[r²SCAN+rVV10] BaLaCuSe3 (Cmcm) (remark: has imaginary modes): maximum imaginary frequency in the phonon spectrum (given as negative) = -19 cm^-1, max. phonon frequency = 222 cm^-1, highest LO phonon frequency at Γ = 222 cm^-1
[r²SCAN+rVV10] orthorhombic CuTiSn2S5 (Cmc21) (remark: has imaginary modes): maximum imaginary frequency in the phonon spectrum (given as negative) = -41 cm^-1, max. phonon frequency = 359 cm^-1
[r²SCAN+rVV10] monoclinic BaAg2SiSe3S (Cm) (remark: has imaginary modes): maximum imaginary frequency in the phonon spectrum (given as negative) = -13 cm^-1, max. phonon frequency = 521 cm^-1, highest LO phonon frequency at Γ = 521 cm^-1
[r²SCAN+U] MnHfTaO6 (P42nm) (remark: has imaginary modes): maximum imaginary frequency in the phonon spectrum (given as negative) = -162 cm^-1, max. phonon frequency = 812 cm^-1
[r²SCAN+U+rVV10] cubic perovskite thallium manganese trichloride (Pm-3m) (remark: has imaginary modes): maximum imaginary frequency in the phonon spectrum (given as negative) = -49 cm^-1, max. phonon frequency = 317 cm^-1, highest LO phonon frequency at Γ = 304 cm^-1
[r2SCAN] CaMgSnF6 (P312) (remark: has imaginary modes): maximum imaginary frequency in the phonon spectrum (given as negative) = -46 cm^-1, max. phonon frequency = 515 cm^-1, highest LO phonon frequency at Γ = 515 cm^-1
[r2SCAN] tetragonal Ba2Tb2Cu2Ti2O11 (P4/mmm) (remark: has imaginary modes): maximum imaginary frequency in the phonon spectrum (given as negative) = -204 cm^-1, max. phonon frequency = 865 cm^-1, highest LO phonon frequency at Γ = 785 cm^-1
[r2SCAN] cubic Cs3TbF6 (Fm-3m) (remark: has imaginary modes): maximum imaginary frequency in the phonon spectrum (given as negative) = -88 cm^-1, max. phonon frequency = 500 cm^-1
[r2SCAN] monoclinic Y4TiO4Se4 (C2/m) (remark: has imaginary modes): maximum imaginary frequency in the phonon spectrum (given as negative) = -116 cm^-1, max. phonon frequency = 640 cm^-1, highest LO phonon frequency at Γ = 640 cm^-1
[r2SCAN] Ti3MoN4 (Pm-3m) (remark: has imaginary modes): maximum imaginary frequency in the phonon spectrum (given as negative) = -106 cm^-1, max. phonon frequency = 650 cm^-1
[r2SCAN] P4ON6 (Pnnm) (remark: has imaginary modes): maximum imaginary frequency in the phonon spectrum (given as negative) = -42 cm^-1, max. phonon frequency = 1498 cm^-1, highest LO phonon frequency at Γ = 1498 cm^-1
[r2SCAN] monoclinic CuZnP2O7 (C2) (remark: has imaginary modes): maximum imaginary frequency in the phonon spectrum (given as negative) = -63 cm^-1, max. phonon frequency = 1215 cm^-1, highest LO phonon frequency at Γ = 1215 cm^-1
[r2SCAN] Lu3TaO7 (P-1) (remark: has imaginary modes): maximum imaginary frequency in the phonon spectrum (given as negative) = -46 cm^-1, max. phonon frequency = 915 cm^-1
[r2SCAN] monoclinic Rb2WO2F4 (C2/m) (remark: has imaginary modes): maximum imaginary frequency in the phonon spectrum (given as negative) = -55 cm^-1, max. phonon frequency = 885 cm^-1
[r2SCAN] rhombohedral TiSb(PO4)3 (R3c) (remark: has imaginary modes): maximum imaginary frequency in the phonon spectrum (given as negative) = -76 cm^-1, max. phonon frequency = 1284 cm^-1
[r2SCAN] monoclinic Ge5Se6 (C2/m) (remark: has imaginary modes): maximum imaginary frequency in the phonon spectrum (given as negative) = -45 cm^-1, max. phonon frequency = 211 cm^-1
[r²SCAN+U+rVV10] Ni2Ge(BO3)2 (R-3) (remark: has imaginary modes): maximum imaginary frequency in the phonon spectrum (given as negative) = -112 cm^-1, max. phonon frequency = 1313 cm^-1, highest LO phonon frequency at Γ = 1313 cm^-1
[r²SCAN+U] orthorhombic CsMnZrF7 (Cmcm) (remark: has imaginary modes): maximum imaginary frequency in the phonon spectrum (given as negative) = -16 cm^-1, max. phonon frequency = 569 cm^-1
[r²SCAN+rVV10] AgAuIn2S4 (I-42m) (remark: has imaginary modes): maximum imaginary frequency in the phonon spectrum (given as negative) = -33 cm^-1
[r2SCAN] tetragonal SrLa4ON4 (I4/m) (remark: has imaginary modes): maximum imaginary frequency in the phonon spectrum (given as negative) = -65 cm^-1, max. phonon frequency = 486 cm^-1, highest LO phonon frequency at Γ = 477 cm^-1
[r2SCAN] hexagonal RbGe3NbO9 (P-6c2) (remark: has imaginary modes): maximum imaginary frequency in the phonon spectrum (given as negative) = -15 cm^-1, max. phonon frequency = 976 cm^-1
[r2SCAN] monoclinic NiV4S8 (C2/m) (remark: has imaginary modes): maximum imaginary frequency in the phonon spectrum (given as negative) = -293 cm^-1
[r2SCAN] trigonal Na2Ba6Nb2O9(PO4)2 (P-3m1) (remark: has imaginary modes): maximum imaginary frequency in the phonon spectrum (given as negative) = -20 cm^-1, max. phonon frequency = 1139 cm^-1, highest LO phonon frequency at Γ = 1139 cm^-1
[r2SCAN] orthorhombic TaNb2O7F (Cmmm) (remark: has imaginary modes): maximum imaginary frequency in the phonon spectrum (given as negative) = -227 cm^-1, max. phonon frequency = 994 cm^-1, highest LO phonon frequency at Γ = 958 cm^-1